Computed values

Crystal; Case; Functional; Shortest Ag-Ir distance [Å]; Bader charge of the Ag solute [e]; Expansion normal to the boundary, relative to the clean one [Å]
silver impurity at the Σ5 (210)[001] symmetric tilt boundary in fcc iridium; substituting for Ir, 6.05 solute atoms per nm²; r²SCAN; 2.83; 0.22; 0.17